Computed values

crystal & symmetry & case & functional & result \\
\hline
tetragonal uranium diarsenide & P4/nmm, #129 & - & DFT-r2SCAN & nearest neighbours (As–As) 2.82 Å; nearest neighbours (U–As) 2.89 Å \\
monoclinic Be1 Cu1 Ga1 Se3 & Cm, #8 & Ga on the Be site ($\mathrm{Ga_{Be}}$) & DFT-HSE06 & transition level above valence band (+1/-1) 1.58 eV; transition level below conduction band (+1/-1) 0.21 eV \\